Computed values

Task: estimate the PBE0-D3(BJ)/SMD//B3LYP-D4 with no outer waters result for the aqueous conversion of [Zn(C6H6O7)(H2O)3] (octahedral, singlet, ligand bound by 1 alcohol OH and 2 carboxyl O, protonated at carboxyl O and coordinated alcohol O) to [Zn(C6H6O7)(H2O)5] (octahedral, singlet, ligand bound by 1 carboxyl O, protonated at alcohol O and carboxyl O) (balanced by liquid water; ligand, in any protonation state: citrate) (remark: not checked against measurements).
Answer: ΔG⦵ at 25 °C 6.4 kJ mol⁻¹

Q: What does LC-ωPBE-D3(BJ)/SMD//B3LYP-D4 with no outer waters give for the aqueous conversion of [Ce(C2O4)(OH)(H2O)4] (distorted capped trigonal prismatic, doublet, ligand bound by 2 carboxyl O) to [Ce(C2O4)(OH)(H2O)5] (dodecahedral, doublet, ligand bound by 2 carboxyl O) (balanced by liquid water; ligand, in any protonation state: oxalate) (remark: not checked against measurements; a structure keeps a stray imaginary mode)?
A: The ΔG⦵ at 25 °C is 9.8 kJ mol⁻¹.

Task: estimate the LC-ωPBE-D3(BJ)/SMD//B3LYP-D4 with no outer waters result for the aqueous conversion of [Bi(NH3)2(H2O)6]³⁺ (dodecahedral, singlet) to [Bi(NH3)2(H2O)4]³⁺ (pentagonal pyramidal, singlet) (balancing H2O in the liquid state) (remark: not checked against measurements).
Answer: ΔG⦵ at 25 °C -2.8 kJ mol⁻¹

Q: What does PBE0-D3(BJ)/SMD//B3LYP-D4 with no outer waters give for the aqueous conversion of [TiO(C2H3O2)(OH)3(H2O)]²⁻ (distorted octahedral, singlet, ligand bound by 1 carboxyl O) to [Ti(C2H3O2)(OH)5]²⁻ (octahedral, singlet, ligand bound by 1 carboxyl O) (balanced by liquid water; ligand, in any protonation state: acetate) (remark: not checked against measurements)?
A: The ΔG⦵ at 25 °C is 5.4 kJ mol⁻¹.

Task: estimate the LC-ωPBE-D3(BJ)/SMD//B3LYP-D4 with no outer waters result for the aqueous conversion of [Zn(C6H5N3)(H2O)5]²⁺ (octahedral, singlet, ligand bound by 1 ring N, protonated at ring N) to [Zn(C6H5N3)(H2O)4]²⁺ (trigonal bipyramidal, singlet, ligand bound by 1 ring N, protonated at ring N) (balanced by liquid water; ligand, in any protonation state: benzotriazole) (remark: not checked against measurements).
Answer: ΔG⦵ at 25 °C 5.1 kJ mol⁻¹

Q: What does r2SCAN-D4/SMD//B3LYP-D4 with no outer waters give for the aqueous conversion of [Cu(CH3O3S)(H2O)5]⁺ (octahedral, doublet, ligand bound by 1 sulfuryl O) to [Cu(CH3O3S)(H2O)4]⁺ (square pyramidal, doublet, ligand bound by 1 sulfuryl O) (balanced by liquid water; ligand, in any protonation state: methanesulfonate) (remark: not checked against measurements)?
A: The ΔG⦵ at 25 °C is 2.6 kJ mol⁻¹.

Task: estimate the r2SCAN-D4/SMD//B3LYP-D4 with no outer waters result for the aqueous conversion of H3P2O7⁻ (singlet, protonated at phosphoryl O ×3) to H3P2O7⁻ (singlet, closed by a hydrogen bond from an acidic OH to another of its oxygens, protonated at phosphoryl O ×3) (ligand, in any protonation state: pyrophosphate) (remark: not checked against measurements).
Answer: ΔG⦵ at 25 °C -14.3 kJ mol⁻¹

Task: estimate the ωB97M-V/SMD//B3LYP-D4 with no outer waters result for the aqueous conversion of [Ti(C3H3O4)2(OH)2(H2O)] (distorted octahedral, singlet, ligand bound by 3 carboxyl O, protonated at carboxyl O ×2) to [Ti(C3H2O4)(C3H3O4)(OH)(H2O)] (octahedral, singlet, ligand bound by 4 carboxyl O, protonated at carboxyl O) (balanced by liquid water; ligand, in any protonation state: malonate) (remark: not checked against measurements).
Answer: ΔG⦵ at 25 °C -0.8 kJ mol⁻¹

Q: What does LC-ωPBE-D3(BJ)/SMD//B3LYP-D4 with no outer waters give for the aqueous conversion of [Cr(H2O)6]²⁺ (octahedral, quintet) to [Cr(H2O)4]²⁺ (square planar, quintet) (balancing H2O in the liquid state) (remark: not checked against measurements)?
A: The ΔG⦵ at 25 °C is 10.5 kJ mol⁻¹.

Task: estimate the r2SCAN-D4/SMD//B3LYP-D4 with no outer waters result for the aqueous conversion of [Hf(OH)(H2O)7]³⁺ (dodecahedral, singlet) to [Hf(OH)(H2O)6]³⁺ (pentagonal bipyramidal, singlet) (balancing H2O in the liquid state) (remark: not checked against measurements).
Answer: ΔG⦵ at 25 °C 8.0 kJ mol⁻¹

Q: What does PBE0-D3(BJ)/SMD//B3LYP-D4 with no outer waters give for the aqueous conversion of [Fe(C3H11N2)(OH)(H2O)4]³⁺ (octahedral, sextet, ligand bound by 1 amine N, protonated at amine N) to [Fe(C3H11N2)(OH)(H2O)3]³⁺ (trigonal bipyramidal, sextet, ligand bound by 1 amine N, protonated at amine N) (balanced by liquid water; ligand, in any protonation state: 1,3-diaminopropane) (remark: not checked against measurements)?
A: The ΔG⦵ at 25 °C is 22.9 kJ mol⁻¹.

Task: estimate the ωB97M-V/SMD//B3LYP-D4 with 12 explicit outer waters and a learned potential's vibrations result for the aqueous conversion of [Cu(CH4N2O)(H2O)2]⁺ (T-shaped, singlet, ligand bound by 1 carbonyl O) to [Cu(CH4N2O)(H2O)3]⁺ (tetrahedral, singlet, ligand bound by 1 amide N) (balanced by liquid water; ligand, in any protonation state: urea) (remark: not checked against measurements; unsure by about 10 kJ/mol).
Answer: ΔG⦵ at 25 °C 16.0 kJ mol⁻¹

Q: What does PBE0-D3(BJ)/SMD//B3LYP-D4 with no outer waters give for the aqueous conversion of [Cu(C6H4N3)(H2O)] (linear, singlet, ligand bound by 1 ring N) to [Cu(C6H5N3)(OH)] (linear, singlet, ligand bound by 1 ring N, protonated at ring N) (balanced by liquid water; ligand, in any protonation state: benzotriazole) (remark: not checked against measurements)?
A: The ΔG⦵ at 25 °C is 9.2 kJ mol⁻¹.

Q: What does PBE0-D3(BJ)/SMD//B3LYP-D4 with no outer waters give for the aqueous conversion of [In(C2H6O2)(H2O)5]³⁺ (octahedral, singlet, ligand bound by 1 alcohol OH, protonated at alcohol O and coordinated alcohol O) to [In(C2H6O2)(H2O)6]³⁺ (capped trigonal prismatic, singlet, ligand bound by 1 alcohol OH, protonated at alcohol O and coordinated alcohol O) (balanced by liquid water; ligand, in any protonation state: ethylene glycol) (remark: not checked against measurements)?
A: The ΔG⦵ at 25 °C is 17.0 kJ mol⁻¹.

Task: estimate the LC-ωPBE-D3(BJ)/SMD//B3LYP-D4 with no outer waters result for the aqueous conversion of [Co(NO2)(H2O)4]⁺ (distorted octahedral, quartet, ligand bound by 2 O) to [Co(NO2)(H2O)5]⁺ (octahedral, quartet, ligand bound by 1 N) (balanced by liquid water; ligand, in any protonation state: nitrite) (remark: not checked against measurements).
Answer: ΔG⦵ at 25 °C 8.2 kJ mol⁻¹

Q: What does r2SCAN-D4/SMD//B3LYP-D4 with no outer waters give for the aqueous conversion of [VO(H2O2)(O2)2]⁻ (roughly pentagonal pyramidal, singlet, ligand bound by 4 O and 1 OH, protonated at O and coordinated O) to [VO(HO2)2(O2)]⁻ (pentagonal pyramidal, singlet, ligand bound by 4 O and 1 OH, protonated at O and coordinated O) (balanced by liquid water; ligand, in any protonation state: peroxide) (remark: not checked against measurements)?
A: The ΔG⦵ at 25 °C is -8.5 kJ mol⁻¹.